{"compound": "amorphous InGaO_x (In/Ga = 1/2)", "system": "O atom (of those within 4 Å) whose 1s level changes most at an O vacancy (charge +2)", "method": "r2SCAN ΔSCF", "remark": "not checked against measurements; a learned potential made the glass; some sites include a lasting rearrangement of the glass", "scatter (1σ) of the core-level O 1s binding-energy shift (over 37 sites) [eV]": 0.42}
{"compound": "amorphous indium gallium zinc oxide with an atomic ratio of In:Ga:Zn = 1:3:6", "system": "hydroxyl's O at an O vacancy holding two H (charge +2)", "method": "HSE06 ΔSCF on r2SCAN geometries", "remark": "a learned potential made the glass; some sites aren't minima in HSE06; some sites include a lasting rearrangement of the glass", "scatter (1σ) of the core-level O 1s binding-energy shift (over 8 sites) [eV]": 0.44}
{"compound": "amorphous InZnO_x (In/Zn = 1/3)", "system": "hydroxyl's O at interstitial H (charge +1)", "method": "HSE06 ΔSCF on r2SCAN geometries", "remark": "a learned potential made the glass; some sites include a lasting rearrangement of the glass", "scatter (1σ) of the core-level O 1s binding-energy shift (over 31 sites) [eV]": 0.44}
{"compound": "amorphous In-Ga-Zn oxide (In:Ga:Zn = 2:3:1)", "system": "hydroxyl's O at interstitial H (charge +1)", "method": "r2SCAN ΔSCF", "remark": "a learned potential made the glass; some sites aren't minima in HSE06; some sites include a lasting rearrangement of the glass", "scatter (1σ) of the core-level O 1s binding-energy shift (over 34 sites) [eV]": 0.36}
{"compound": "melt-quenched amorphous InGaZnO4 (quench rate 3 K/ps)", "system": "hydroxyl's O at interstitial H (charge -1; with two electrons trapped on metals)", "method": "LAK ΔSCF on r2SCAN geometries", "remark": "a learned potential made the glass; some sites may ionize in a larger cell; some sites aren't minima in HSE06; most sites include a lasting rearrangement of the glass; most sites are probably less stable than at charge +1", "scatter (1σ) of the core-level O 1s binding-energy shift (over 33 sites) [eV]": 0.56}
{"compound": "amorphous InZnO_x (In/Zn = 2/1)", "system": "O atom (of those within 4 Å) whose 1s level changes most at an O vacancy holding one H (charge +1)", "method": "LAK ΔSCF on r2SCAN geometries", "remark": "not checked against measurements; a learned potential made the glass; some sites aren't minima in HSE06; some sites include a lasting rearrangement of the glass", "scatter (1σ) of the core-level O 1s binding-energy shift (over 24 sites) [eV]": 0.36}
{"compound": "amorphous indium gallium zinc oxide with an atomic ratio of In:Ga:Zn = 2:1:2", "system": "O atom (of those within 4 Å) whose 1s level changes most at interstitial H (charge -1)", "method": "HSE06 ΔSCF on r2SCAN geometries", "remark": "not checked against measurements; a learned potential made the glass; some sites aren't minima in HSE06; some sites include a lasting rearrangement of the glass; most sites probably have a lower form", "scatter (1σ) of the core-level O 1s binding-energy shift (over 28 sites) [eV]": 0.43}
{"compound": "amorphous InGaO_x (In/Ga = 1/1)", "system": "O atom (of those within 4 Å) whose 1s level changes most at an O vacancy holding one H (charge +1)", "method": "HSE06 ΔSCF on r2SCAN geometries", "remark": "not checked against measurements; a learned potential made the glass; some sites aren't minima in HSE06; some sites include a lasting rearrangement of the glass", "scatter (1σ) of the core-level O 1s binding-energy shift (over 24 sites) [eV]": 0.46}
{"compound": "amorphous indium gallium zinc oxide with an atomic ratio of In:Ga:Zn = 4:1:1", "system": "hydroxyl's O at interstitial H (charge +1)", "method": "LAK ΔSCF on r2SCAN geometries", "remark": "a learned potential made the glass; some sites aren't minima in HSE06; some sites include a lasting rearrangement of the glass", "scatter (1σ) of the core-level O 1s binding-energy shift (over 30 sites) [eV]": 0.42}